Formula; System; Theory; Remark; Binding energy offset of the cobalt 2p3/2 photoemission peak from the substrate's own peak [eV]
adsorbate-free Co(0001); "surface Co atom (bonded to 9 Co, and to Si of the adsorbate; level with the adsorbate-free surface's top heavy atom; one of 3 alike) beside reacted SiH2I2 (split into SiH (on Co), H (on Co) and 2 × I (on Co)), surface coverage 1.19 nm⁻²"; RPBE ΔSCF on r2SCAN+rVV10 geometries; "its lab check passed, but had no case like this; other products may be lower; about the mean of a spin-split line"; -0.13